Computed values

Formula  Space group  Theory  Remark  Magnetic moment [μ_B/atom]  experimental value
Ca4CdSb4  No. 64  r2SCAN+rVV10  -  0.00  -
TaNiGe  No. 62  DFT-r2SCAN  -  0.00  -
phosphoryl trifluoride (POF3)  No. 14  r2SCAN+D4  -  0.00  -
CaGe3Se4  Pm  DFT-r2SCAN  -  0.00  -
Cr2ThO4  No. 88  DFT-HSE06  -  0.00  -
CuMnBr4  No. 112  r2SCAN+rVV10  the magnetic order is undecided  0.67  -
MnAu2  I4/mmm  DFT-r2SCAN  the magnetic order is undecided  1.40  saturation moment per atom 1.13 μB (tetragonal, in a saturating field, field-induced ferromagnetic state, fields up to 300 kOe, pulsed-field magnetization)
MgRuSn4  No. 140  rev-vdW-DF2  -  0.00  -